Crystal, Functional, Remark, Result
one Sc atom on free-standing monolayer 1H-MoSe2 with one Se vacancy in the upper face, RPBE on r²SCAN+rVV10 geometries, not checked against measurements, barrier to pass through the sheet from where it lands (from above) 3.94 eV; barrier to pass through the sheet from where it lands (from below) 1.27 eV
Mn (single atom) / free-standing pristine 1L 1H-WSe₂, RPBE on r²SCAN+rVV10 geometries, not checked against measurements; assumes that the spin changes freely, barrier to pass through the sheet from where it lands 0.72 eV
one Hf atom on defect-free freestanding single-layer 1T-PtSe₂, r²SCAN+rVV10, not checked against measurements; may not be converged, barrier to pass through the sheet from where it lands 1.50 eV
one Mo atom on free-standing graphene with a divacancy whose 4 rim atoms are replaced by O, r²SCAN+rVV10, "not checked against measurements; the atom falls into the opening, which then holds it; a hop in from further out wasn't calculated; leaving the opening costs more", barrier to pass through the sheet from where it lands 0.00 eV
one Sb atom on a substrate-free 1T-PtSe₂ single layer with an isolated Se vacancy in the upper atomic plane of Se, RPBE on r²SCAN+rVV10 geometries, not checked against measurements; may not be converged, barrier to pass through the sheet from where it lands (from above) 2.80 eV; barrier to pass through the sheet from where it lands (from below) 1.09 eV
"one Li atom on free-standing monolayer 1H-MoS2 with a 21.8° tilt boundary of pentagons and heptagons, with Mo-Mo bonds", HSE06+rVV10 on r²SCAN+rVV10 geometries, not checked against measurements, barrier to pass through the sheet from where it lands 2.05 eV
"isolated Fe atom on defective free-standing ML 1H-TaS₂ (one V_S, upper S sublayer)", r²SCAN+rVV10 on rev-vdW-DF2 geometries, "not checked against measurements; noisy, as this method makes the sheet falsely magnetic", barrier to pass through the sheet from where it lands (from above) 1.96 eV; barrier to pass through the sheet from where it lands (from below) 2.11 eV
single Zn atom on suspended 1H-MoS₂ monolayer with a 21.8° 5-7 tilt grain boundary having Mo-Mo bonds, rev-vdW-DF2 on r²SCAN+rVV10 geometries, not checked against measurements; leaving the opening costs more, barrier to pass through the sheet from where it lands 0.79 eV
one Ta atom on free-standing monolayer h-BN with a single N vacancy, r²SCAN+rVV10, "not checked against measurements; a trap on the path costs more to leave; from below, a trap on the path costs more to leave; leaving the opening costs more", barrier to pass through the sheet from where it lands (from above) 2.05 eV; barrier to pass through the sheet from where it lands (from below) 2.06 eV
lone cesium adatom on suspended monolayer 1H-TaS₂ with a tantalum monovacancy, r²SCAN+rVV10 on rev-vdW-DF2 geometries, "not checked against measurements; noisy, as this method makes the sheet falsely magnetic", barrier to pass through the sheet from where it lands 5.14 eV
"single Bi atom on free-standing ML 1H-MoS₂ with an in-plane S divacancy, both vacancies in the top face at adjacent sites", r²SCAN+rVV10, not checked against measurements, barrier to pass through the sheet from where it lands (from above) 6.79 eV; barrier to pass through the sheet from where it lands (from below) 4.43 eV
"Rh adatom on freestanding h-BN monolayer with a one-ring, six-atom pore, 6 rim atoms each bonded to one H", HSE06+rVV10 on r²SCAN+rVV10 geometries, not checked against measurements; a trap on the path costs more to leave; leaving the opening costs more, barrier to pass through the sheet from where it lands 0.28 eV
one Zr atom on defect-free freestanding single-layer 1T-PtSe₂, RPBE on r²SCAN+rVV10 geometries, not checked against measurements; a trap on the path costs more to leave; this method shows no barrier at that structure, barrier to pass through the sheet from where it lands -0.01 eV
single K atom on unsupported graphene with one V_C point defect, RPBE on r²SCAN+rVV10 geometries, not checked against measurements, barrier to pass through the sheet from where it lands 8.76 eV
one indium adatom on unsupported graphene with a 555–777 reconstructed divacancy, rev-vdW-DF2 on r²SCAN+rVV10 geometries, not checked against measurements, barrier to pass through the sheet from where it lands 7.40 eV
one rhenium atom on an unsupported 1H-MoS₂ monolayer with two neighbouring columns of sulfur removed, r²SCAN+rVV10, not checked against measurements; a trap on the path costs more to leave; leaving the opening costs more, barrier to pass through the sheet from where it lands 1.55 eV
single Sn atom on suspended 1H-MoS₂ monolayer with a 21.8° 5-7 tilt grain boundary having Mo-Mo bonds, RPBE on r²SCAN+rVV10 geometries, not checked against measurements, barrier to pass through the sheet from where it lands 3.18 eV
Ag (single atom) / free-standing pristine 1L 1H-MoSe₂, HSE06+rVV10 on r²SCAN+rVV10 geometries, not checked against measurements, barrier to pass through the sheet from where it lands 3.77 eV
lone V atom on free-standing trigonal-prismatic (1H) monolayer MoS₂ with two O replacing the stacked S pair of one column, RPBE on r²SCAN+rVV10 geometries, not checked against measurements; a trap on the path costs more to leave; assumes that the spin changes freely, barrier to pass through the sheet from where it lands 2.73 eV
one sodium atom on free-standing monolayer 1H-WS₂ with oxygen in place of one sulfur of the upper face, HSE06+rVV10 on r²SCAN+rVV10 geometries, not checked against measurements, barrier to pass through the sheet from where it lands (from above) 8.32 eV; barrier to pass through the sheet from where it lands (from below) 7.95 eV
"one Ni atom on free-standing monolayer 1H-MoS2 with two S vacancies, one in each face and as close as they can be, at 4% biaxial tension", RPBE on r²SCAN+rVV10 geometries, not checked against measurements; assumes that the spin changes freely; leaving the opening costs more, barrier to pass through the sheet from where it lands 0.67 eV
one Fe atom on defect-free freestanding single-layer 1T-PtSe₂, HSE06+rVV10 on r²SCAN+rVV10 geometries, not checked against measurements; may not be converged; a trap on the path costs more to leave, barrier to pass through the sheet from where it lands 0.05 eV
"Cr adatom on free-standing graphene with a H-passivated six-atom pore (one ring missing), one H on each of the 6 rim atoms", HSE06+rVV10 on r²SCAN+rVV10 geometries, not checked against measurements; assumes that the spin changes freely, barrier to pass through the sheet from where it lands 1.76 eV
isolated Mn atom on substrate-free 1T-ZrS₂ single layer with a cross-layer S vacancy pair on nearest-neighbour top and bottom sites, r²SCAN+rVV10, not checked against measurements; the empty opening is metastable, barrier to pass through the sheet from where it lands 1.65 eV